Simulation summary

formula; case; theory; remark; result
low-density amorphous structure of InGaZnO₄ at 5.24 grams per cubic centimetre; "O atom (bonded to 2 In and 2 Zn; 3.84 Å from the defect) at interstitial H (charge +1; as a hydroxyl; nearest metals In at 2.6 Å, In at 2.6 Å, In at 2.9 Å, Ga at 3.1 Å and In at 3.1 Å)"; r²SCAN; "such values missed their lab check; a learned potential made the glass; the sign means little, as η is near 1"; "electric quadrupole coupling constant C_Q of the O-17 nucleus 1.67 MHz; EFG asymmetry parameter η 0.95"
Ga-Zn-O in the amorphous phase (Ga:Zn at. ratio 2:1); "O atom (bonded to 3 Ga; 3.98 Å from the defect) at an O vacancy (charge 0; the missing O was bonded to 3 Ga; nearest metals Ga at 1.4 Å, Ga at 1.6 Å, Ga at 2.3 Å, Zn at 3.2 Å and Ga at 3.3 Å)"; r²SCAN; "such values missed their lab check; a learned potential made the glass"; "electric quadrupole coupling constant C_Q of the O-17 nucleus 5.72 MHz; EFG asymmetry parameter η 0.31"
amorphous In-Ga-Zn oxide (In:Ga:Zn = 2:1:1); "O atom (bonded to 1 In, 1 Ga and 2 Zn; 2.99 Å from the defect) at an O vacancy (charge 0; the missing O was bonded to 3 In and 1 Zn; nearest metals Zn at 1.7 Å, In at 1.8 Å, In at 2.2 Å, In at 2.6 Å and Zn at 3.5 Å)"; LAK on r2SCAN geometries; "such values missed their lab check; a learned potential made the glass; the sign means little, as η is near 1"; electric quadrupole coupling constant C_Q of the O-17 nucleus 2.40 MHz
a-In–Ga–Zn–O with cation ratio In:Ga:Zn = 1:3:2; "O atom (bonded to 2 Ga and 1 Zn; to 2 Ga and 2 Zn without the defect; 3.30 Å from the defect) at an O vacancy holding one H (charge -1; as H on metal; the missing O was bonded to 3 Ga and 1 Zn; nearest metals Ga at 2.0 Å, Ga at 2.2 Å, Ga at 2.4 Å, Zn at 2.4 Å and Ga at 3.0 Å)"; r²SCAN; "such values missed their lab check; a learned potential made the glass; it may ionize in a larger cell; metals trap two of the electrons, and in HSE06 such forms are almost never as stable as charge +1; includes a lasting rearrangement of the glass"; "electric quadrupole coupling constant C_Q of the O-17 nucleus -3.82 MHz; EFG asymmetry parameter η 0.61"
In-Ga-O in the amorphous phase (In:Ga at. ratio 3:1); "O atom (bonded to 2 In and 2 Ga; to 3 In and 1 Ga without the defect; 2.39 Å from the defect) at interstitial H (charge -1; as H on metal; nearest metals In at 1.7 Å, Ga at 2.3 Å, In at 3.0 Å, Ga at 3.2 Å and Ga at 3.2 Å)"; HSE06 on r2SCAN geometries; "such values missed their lab check; a learned potential made the glass; the structure isn't a minimum in HSE06; usually not the lowest form at this charge; includes a lasting rearrangement of the glass"; electric quadrupole coupling constant C_Q of the O-17 nucleus -2.03 MHz
In-Zn-O in the amorphous phase (In:Zn at. ratio 1:1); "O atom (bonded to 3 In and 1 Zn; 3.98 Å from the defect) at an O vacancy holding two H (charge +2; as one H on metal and a hydroxyl; the missing O was bonded to 3 In and 1 Zn; nearest metals Zn at 1.9 Å, In at 2.2 Å, In at 2.2 Å, In at 2.7 Å and Zn at 3.3 Å)"; LAK on r2SCAN geometries; "such values missed their lab check; a learned potential made the glass; the structure isn't a minimum in HSE06"; electric quadrupole coupling constant C_Q of the O-17 nucleus -2.26 MHz
Ga₂O₃ in the amorphous state; "O atom (bonded to 3 Ga; 2.73 Å from the defect) at an O vacancy holding one H (charge +1; as H on metal; the missing O was bonded to 3 Ga; nearest metals Ga at 1.7 Å, Ga at 1.9 Å, Ga at 2.5 Å, Ga at 3.1 Å and Ga at 3.5 Å)"; LAK on r2SCAN geometries; "such values missed their lab check; a learned potential made the glass"; electric quadrupole coupling constant C_Q of the O-17 nucleus 5.72 MHz
amorphous In-Ga-Zn oxide (In:Ga:Zn = 4:1:1); "O atom (bonded to 1 In, 1 Ga and 2 Zn; to 1 In, 1 Ga and 1 Zn without the defect; 3.55 Å from the defect) at an O vacancy holding one H (charge -1; as H on metal; the missing O was bonded to 2 In and 1 Ga; nearest metals In at 1.7 Å, In at 1.8 Å, In at 2.1 Å, In at 3.0 Å and In at 3.6 Å)"; LAK on r2SCAN geometries; "such values missed their lab check; a learned potential made the glass; it may ionize in a larger cell; metals trap two of the electrons, and in HSE06 such forms are almost never as stable as charge +1"; electric quadrupole coupling constant C_Q of the O-17 nucleus 2.55 MHz
amorphous Ga-Zn oxide (Ga:Zn = 1:2); O atom (bonded to 2 Ga and 1 Zn at 1.84 to 1.96 Å), defect-free, quenched sample 1; LAK on r2SCAN geometries; "such values missed their lab check; a learned potential made the glass"; electric quadrupole coupling constant C_Q of the O-17 nucleus 4.36 MHz
a-In–Ga–Zn–O with cation ratio In:Ga:Zn = 3:1:1; "O atom (bonded to 2 In and 1 Ga; 2.94 Å from the defect) at interstitial H (charge -1; as a hydroxyl; nearest metals In at 2.4 Å, In at 2.5 Å, In at 2.9 Å, Ga at 2.9 Å and Ga at 3.3 Å)"; HSE06 on r2SCAN geometries; "such values missed their lab check; a learned potential made the glass; metals trap two of the electrons, and in HSE06 such forms are almost never as stable as charge +1"; electric quadrupole coupling constant C_Q of the O-17 nucleus 5.59 MHz
a-In–Ga–Zn–O with cation ratio In:Ga:Zn = 1:1:4; O atom (bonded to 3 Zn at 1.86 to 1.88 Å), defect-free, quenched sample 2; LAK on r2SCAN geometries; "such values missed their lab check; a learned potential made the glass"; electric quadrupole coupling constant C_Q of the O-17 nucleus 4.22 MHz
In-Ga-O in the amorphous phase (In:Ga at. ratio 1:1); "O atom (bonded to 1 In and 2 Ga; 3.63 Å from the defect) at interstitial H (charge -1; as H on metal; nearest metals In at 1.8 Å, Ga at 2.7 Å, In at 2.8 Å, Ga at 2.9 Å and Ga at 3.1 Å)"; HSE06 on r2SCAN geometries; "such values missed their lab check; a learned potential made the glass; usually not the lowest form at this charge"; electric quadrupole coupling constant C_Q of the O-17 nucleus 5.44 MHz
In-Ga-O in the amorphous phase (In:Ga at. ratio 1:5); "O atom (bonded to 1 In and 2 Ga; 2.56 Å from the defect) at an O vacancy holding one H (charge -1; as H on metal; the missing O was bonded to 3 Ga; nearest metals Ga at 1.9 Å, Ga at 2.0 Å, Ga at 2.6 Å, Ga at 3.2 Å and Ga at 3.4 Å)"; r²SCAN; "such values missed their lab check; a learned potential made the glass; metals trap two of the electrons, and in HSE06 such forms are almost never as stable as charge +1"; "electric quadrupole coupling constant C_Q of the O-17 nucleus 4.90 MHz; EFG asymmetry parameter η 0.69"
amorphous In-Ga-Zn oxide (In:Ga:Zn = 4:2:3); "O atom (bonded to 1 In, 1 Ga and 1 Zn; 2.82 Å from the defect) at an O vacancy holding two H (charge +2; as one H on metal and a hydroxyl; the missing O was bonded to 1 In, 1 Ga and 2 Zn; nearest metals Ga at 1.8 Å, Zn at 2.1 Å, In at 2.5 Å, Zn at 2.9 Å and Zn at 3.5 Å)"; r²SCAN; "such values missed their lab check; a learned potential made the glass"; "electric quadrupole coupling constant C_Q of the O-17 nucleus 5.05 MHz; EFG asymmetry parameter η 0.34"
a-In–Ga–Zn–O with cation ratio In:Ga:Zn = 2:1:3; "O atom (bonded to 3 In and 1 Zn; 2.83 Å from the defect) at an O vacancy (charge +2; the missing O was bonded to 2 In and 2 Zn; nearest metals Zn at 2.5 Å, Zn at 2.5 Å, In at 2.5 Å, In at 3.0 Å and Zn at 3.1 Å)"; HSE06 on r2SCAN geometries; "such values missed their lab check; a learned potential made the glass"; electric quadrupole coupling constant C_Q of the O-17 nucleus -2.96 MHz
In-Zn-O in the amorphous phase (In:Zn at. ratio 5:1); O atom (bonded to 3 In and 1 Zn at 2.01 to 2.28 Å), defect-free, quenched sample 1; r2SCAN with semicore states; "such values missed their lab check; a learned potential made the glass"; electric quadrupole coupling constant C_Q of the O-17 nucleus -3.17 MHz
amorphous In-Ga-Zn oxide (In:Ga:Zn = 1:1:2); "O atom (bonded to 1 In, 1 Ga and 1 Zn; to 1 In, 1 Ga and 2 Zn without the defect; 3.14 Å from the defect) at interstitial H (charge +1; as a hydroxyl; nearest metals Zn at 2.2 Å, Zn at 2.5 Å, Zn at 2.5 Å, In at 2.7 Å and Zn at 3.1 Å)"; LAK on r2SCAN geometries; "such values missed their lab check; a learned potential made the glass"; electric quadrupole coupling constant C_Q of the O-17 nucleus 3.74 MHz
a-In–Ga–Zn–O with cation ratio In:Ga:Zn = 5:1:3; O atom (bonded to 3 In and 1 Ga at 1.86 to 2.44 Å), defect-free, quenched sample 2; r²SCAN; "such values missed their lab check; a learned potential made the glass; the sign means little, as η is near 1"; "electric quadrupole coupling constant C_Q of the O-17 nucleus 3.06 MHz; EFG asymmetry parameter η 0.94"
a-In–Ga–Zn–O with cation ratio In:Ga:Zn = 3:1:2; "O atom (of a hydroxyl; neighbours Zn at 2.02 Å (which has 4 O), In at 2.13 Å (5 O), In at 2.38 Å (5 O); H at 0.970 Å; 0.97 Å from the defect) at interstitial H (charge +1; as a hydroxyl; nearest metals Zn at 2.5 Å, In at 2.5 Å, Zn at 2.7 Å, In at 2.8 Å and Ga at 3.5 Å)"; LAK on r2SCAN geometries; "such values missed their lab check; a learned potential made the glass; includes a lasting rearrangement of the glass"; "electric quadrupole coupling constant C_Q of the O-17 nucleus -6.35 MHz; EFG asymmetry parameter η 0.52"
In-Zn-O in the amorphous phase (In:Zn at. ratio 1:2); O atom (bonded to 3 In and 1 Zn at 1.99 to 2.27 Å), defect-free, quenched sample 2; r2SCAN with semicore states; "such values missed their lab check; a learned potential made the glass; the sign means little, as η is near 1"; electric quadrupole coupling constant C_Q of the O-17 nucleus -1.69 MHz
amorphous In-Ga-Zn oxide (In:Ga:Zn = 2:1:2); "O atom (bonded to 1 In, 1 Ga and 1 Zn; 3.48 Å from the defect) at interstitial H (charge -1; as H on metal; nearest metals Zn at 1.6 Å, Ga at 1.8 Å, In at 3.0 Å, Zn at 3.5 Å and In at 3.5 Å)"; LAK on r2SCAN geometries; "such values missed their lab check; a learned potential made the glass; usually not the lowest form at this charge; includes a lasting rearrangement of the glass"; electric quadrupole coupling constant C_Q of the O-17 nucleus 2.67 MHz
a-In–Ga–Zn–O with cation ratio In:Ga:Zn = 2:2:1; "O atom (bonded to 1 In and 2 Zn; 2.79 Å from the defect) at interstitial H (charge -1; as H on metal; nearest metals In at 1.9 Å, In at 2.0 Å, Zn at 2.5 Å, Ga at 2.7 Å and Zn at 3.1 Å)"; HSE06 on r2SCAN geometries; "such values missed their lab check; a learned potential made the glass; usually not the lowest form at this charge; includes a lasting rearrangement of the glass"; electric quadrupole coupling constant C_Q of the O-17 nucleus 5.58 MHz
amorphous In-Ga-Zn oxide (In:Ga:Zn = 1:3:6); "O atom (bonded to 1 Ga and 2 Zn; 2.47 Å from the defect) at an O vacancy holding two H (charge 0; as two H on metals; the missing O was bonded to 1 In, 1 Ga and 2 Zn; nearest metals Ga at 1.8 Å, Zn at 1.8 Å, Zn at 2.5 Å, In at 2.9 Å and Zn at 3.5 Å)"; r²SCAN; "such values missed their lab check; a learned potential made the glass; includes a lasting rearrangement of the glass"; "electric quadrupole coupling constant C_Q of the O-17 nucleus 5.57 MHz; EFG asymmetry parameter η 0.31"
a-In–Ga–Zn–O with cation ratio In:Ga:Zn = 10:1:1; "O atom (bonded to 4 In; 3.94 Å from the defect) at an O vacancy holding one H (charge +1; as H on metal; the missing O was bonded to 4 In; nearest metals In at 2.0 Å, In at 2.3 Å, In at 2.6 Å, In at 2.7 Å and Ga at 3.4 Å)"; LAK on r2SCAN geometries; "such values missed their lab check; a learned potential made the glass"; electric quadrupole coupling constant C_Q of the O-17 nucleus 2.28 MHz